Calculated properties

[HSE06 at r²SCAN's lattice] diamond cubic Si [#227], substitutional Be atom, charge -2, Td symmetry, local vibrational mode: the only one, 3-fold degenerate: harmonic wavenumber (64-site cell, one k-point) = 611 cm-1
[r²SCAN+rVV10] amorphous SiO2 with 4.1 OH per nm², loss peak (mostly the antisymmetric Si-O stretch of O bonded to two Si) in the infrared difference spectrum (after less before, reacting groups only, field normal to the surface, 20 cm-1 line width) of the step O-SiHCl2* + H2O → O-SiHCl(OH)* + HCl (earlier: SiHCl3 binds at O-H and loses Cl as HCl), 1.5 nm² cell (remark: such values missed their lab check in r2SCAN+rVV10; one small patch, and a learned potential made the glass; the product may have lower forms): harmonic wavenumber = 1149 cm-1
[r²SCAN+rVV10] hydroxylated monoclinic HfO2(-111), with 2.3 terminal OH and 2.3 bridging OH per nm², band of the O-H stretch of hydrogen-bonded OH bonded to two Hf (the higher in wavenumber of 2 such; one mode per cell) at the reacting site after the step O-H* + MoO2Cl2 → O-MoO2Cl* + HCl, 1.3 nm² cell (remark: such values missed their lab check in r2SCAN+rVV10; the product may have lower forms): harmonic wavenumber = 3670 cm-1, harmonic wavenumber with D in place of H = 2671 cm-1
[r²SCAN+rVV10] β-Si3N4(0001) surface terminated with 6.0 NH2 and 6.0 NH per nm², band of the Mo-N stretch of N bonded to Mo and Si (mixed with the twist of NH2 bonded to two Si; Si-N stretch of N bonded to Mo and Si; one mode per cell) at the reacting site before the step N-MoF5* + NH3 → N-MoF4(NH2)* + HF (earlier: MoF6 binds at N-H and loses F as HF; one surface proton had also moved), slab model with a cell area of 1.5 nm² (remark: such values missed their lab check in r2SCAN+rVV10): harmonic wavenumber = 1105 cm-1
[DFT-r2SCAN] monoclinic ZrO2 [#14], C substituting for O next to C substituting for O, charge +4, at a 3-fold site of O, C1 symmetry, local vibrational mode: the 2nd highest of 3 (remark: its lab check passed, but had no case like this): harmonic wavenumber = 1056 cm-1, harmonic wavenumber (¹³C in place of ¹²C at both of the defect's C) = 1026 cm-1
[rev-vdW-DF2] diamond(111), with one H on each top C atom, band of the torsion of CH3 bonded to Si (2 modes per cell) at the reacting site after the step C-H* + SiMe3(NMe2) → C-SiMe3* + HNMe2, 0.9 nm² cell (remark: the product may have lower forms; less sure, as it couples to atoms that were held): harmonic wavenumber (intensity-weighted mean) = 324 cm-1
[r²SCAN+rVV10] H-terminated Ge(110) (apart from the reaction site), gain peak (mostly the Ge-H stretch of GeH bonded to three Ge; the higher in wavenumber of 2 such) in the infrared difference spectrum (after less before, reacting groups only, field normal to the surface, 20 cm-1 line width) of the step H2S(g) → SH* + H* (at two bonded surface atoms (bare Ge and bare Ge)), slab model with a cell area of 1.4 nm² (remark: the product may have lower forms): harmonic wavenumber = 2081 cm-1
[r²SCAN+rVV10] hydroxylated α-Al2O3(0001), with 15.3 bridging OH per nm², band of the bend of CH bonded to two C and Hf (mixed with the C-C stretch of CH bonded to two C; the 3rd highest in wavenumber of 8 such; one mode per cell) at the reacting site after the step O-H* + Hf(MeCp)2Me(OMe) → O-Hf(MeCp)2(OMe)* + CH4, 1.4 nm² cell (remark: such values missed their lab check in r2SCAN+rVV10; the product may have lower forms): harmonic wavenumber = 1221 cm-1
[HSE06 at r²SCAN's lattice] 4H-SiC, C antisite on the Si site next to Ti substituting for Si, 4H polytype, charge 0, C1 symmetry, local vibrational mode: the 3rd highest of 5 found about its light atoms, in a phonon gap (remark: its lab check passed, but had no case like this; the defect has a further local mode, which wasn't calculated): harmonic wavenumber = 721 cm-1
[ωB97X-D3(BJ)] gaseous BeI2, name: beryllium diiodide: harmonic wavenumber (mode 1 of 4 in ascending order) = 172 cm-1, harmonic wavenumber (mode 2 of 4 in ascending order) = 176 cm-1, harmonic wavenumber (mode 3 of 4 in ascending order) = 181 cm-1, harmonic wavenumber (mode 4 of 4 in ascending order) = 905 cm-1
[HSE06 at r²SCAN's lattice] cubic In2O3, N substituting for O next to an In vacancy, charge +2, C1 symmetry, local vibrational mode: the 3rd highest of 3 found about its light atoms (remark: its lab check passed, but had no case like this; the defect has a further local mode, which wasn't calculated): harmonic wavenumber = 839 cm-1